Computed values

* Hf5Pd3 (space group P4/mmm, tetragonal), on the lattice of Hf5Ni3: DFT-r2SCAN mean nearest-neighbor separation 2.790 Å, average distance from the Pd site to its first coordination shell 2.910 Å
* HfS2Se2Sn (space group P-3m1, trigonal), -1.5% biaxial strain in the (0001) plane, other dimensions held: r2SCAN+D3(BJ) mean nearest-neighbor separation 2.603 Å, shortest S–neighbor distance in the first coordination shell 2.565 Å, largest S–ligand distance in the first coordination shell 2.565 Å
* TaRu2In (space group Fm-3m), on the lattice of TaRu2Al: DFT-r2SCAN mean nearest-neighbor separation 2.664 Å, In-site bond length averaged over the 8 nearest neighbours 2.664 Å
* Zr2Si3C5 (space group I-4m2), on the lattice of Ti2Si3C5: DFT-r2SCAN mean nearest-neighbor separation 1.923 Å, Zr-site bond length averaged over the 4 nearest neighbours 2.091 Å
* Cr4NbTa (space group F-43m, cubic), on the lattice of HfNbCr4: DFT-r2SCAN mean nearest-neighbor separation 2.610 Å, Ta-site bond length averaged over the 16 nearest neighbours 2.926 Å
* 2H delafossite silver aluminate, +2.25% shear strain between [11-20] and [0001]: DFT-r2SCAN mean nearest-neighbor separation 1.965 Å, shortest Ag–neighbor distance in the first coordination shell 2.110 Å, largest Ag–ligand distance in the first coordination shell 2.110 Å
* InN2Sc (space group P3m1, trigonal), -4.5% uniaxial strain along [1-100], other dimensions held: DFT-r2SCAN mean nearest-neighbor separation 2.088 Å, shortest In–neighbor distance in the first coordination shell 2.123 Å, largest In–ligand distance in the first coordination shell 2.155 Å
* CSi3 (space group P-4m2, tetragonal), +1.6% biaxial strain in the (001) plane, other dimensions held: DFT-PBEsol mean nearest-neighbor separation 2.075 Å, shortest Si–neighbor distance in the first coordination shell 2.003 Å, largest Si–ligand distance in the first coordination shell 2.289 Å
* niobium monosulfide (NbS) (space group Pnma, orthorhombic), on the lattice of VS: DFT-PBEsol mean nearest-neighbor separation 2.348 Å, Nb-site bond length averaged over the 6 nearest neighbours 2.382 Å
* KB3S5 (space group P1), +2.4% uniaxial strain along [010], other dimensions held: DFT-HSE06 mean nearest-neighbor separation 1.987 Å, shortest B–neighbor distance in the first coordination shell 1.767 Å, largest B–ligand distance in the first coordination shell 1.974 Å
* Mg2SSe (space group R-3m, rhombohedral), +1% biaxial strain in the (0001) plane, other dimensions held: DFT-r2SCAN mean nearest-neighbor separation 2.666 Å, shortest Mg–neighbor distance in the first coordination shell 2.650 Å, largest Mg–ligand distance in the first coordination shell 2.716 Å
* Sr4GeTe5 (space group I4/mmm), on the lattice of Sr4SnTe5: DFT-r2SCAN mean nearest-neighbor separation 3.250 Å, Ge-site bond length averaged over the 6 nearest neighbours 3.265 Å